Simulation summary

## CoMoGe4 in Pmc21, neutral Mo vacancy defect, 24-atom supercell
LDA results
density of states N(E) averaged over approximately E_F ± 0.4 eV: 0.457 states/eV per atom